DFT results

## CaCuAsF (P4/nmm, no. 129)
r²SCAN results
ΔH_f: -1.93 eV/atom

## CoAl₃ (P6₃/mmc, no. 194), +0.75% uniaxial strain parallel to [0001]
LDA results
volume: 13.5 Å³/atom

## molybdic anhydride (P6/mmm, no. 191)
r²SCAN results
D(E) averaged from about 0.2 eV below to about 0.2 eV above E_F: 0.152 states/eV per atom
average band velocity magnitude at E_F: 5.912 10⁵ m/s

## C4H10F4SiS2 (P21/c), on the lattice of C4H10F4GeS2
r²SCAN+rVV10+SOC results
theoretical minimum direct energy gap: 5.564 eV

## CsVN₂ (Fd-3m, no. 227), -1% uniaxial strain parallel to [110]
PBEsol results
E_strain: 0.738 meV per atom
applied uniaxial stress (σ > 0 for tension): -1.253 GPa

## PtRh₄ (I4/m, no. 87)
r²SCAN results
mass density: 14.37 g/cm3
average nearest-neighbor distance: 2.685 Å
length of lattice vector a: 6.053 Å
c: 3.828 Å
mean distance between the platinum site and the 12 closest atoms: 2.712 Å

## Ba2GaVO6 (Fm-3m)
LDA+U results
theoretical electronic band gap: 1.69 eV

## C2H9N4O4P (Cc)
HISS results
theoretical minimum direct energy gap: 7.204 eV